1. α-VO(SO₄) (space group P4/n, no. 85): r2SCAN+U+rVV10 average on-site force constant of V 496 N/m, average on-site force constant of S 1210 N/m, average on-site force constant of O 367 N/m
2. Gd₂GeI₂ (space group P3̄m1, no. 164): r2SCAN+rVV10 average on-site force constant of Gd 106 N/m, average on-site force constant of Ge 109 N/m, average on-site force constant of I 54 N/m
3. barium nickel cobalt oxide (BaNiCo₃O₈) (space group R3̄m, no. 166): r2SCAN+U average on-site force constant of Ba 77 N/m, average on-site force constant of Ni 293 N/m, average on-site force constant of Co 521 N/m, average on-site force constant of O 235 N/m
4. MgCr2F12 (space group P-1): r2SCAN+U+rVV10 average on-site force constant of Mg 174 N/m, average on-site force constant of Cr 711 N/m, average on-site force constant of F 170 N/m
5. cesium dysprosium sulfide (CsDyS₂) (space group P6₃/mmc, no. 194): r2SCAN+rVV10 average on-site force constant of Cs 41 N/m, average on-site force constant of Dy 133 N/m, average on-site force constant of S 95 N/m
6. full-Heusler Ni₂TiIn: DFT-r2SCAN average on-site force constant of Ni 78 N/m, average on-site force constant of Ti 131 N/m, average on-site force constant of In 179 N/m
7. GeSe (space group R-3m): r2SCAN+rVV10 average on-site force constant of Ge 101 N/m, average on-site force constant of Se 100 N/m
8. K₃VO₃S (space group P2₁/m, no. 11): DFT-r2SCAN average on-site force constant of K 38 N/m, average on-site force constant of V 746 N/m, average on-site force constant of O 225 N/m, average on-site force constant of S 108 N/m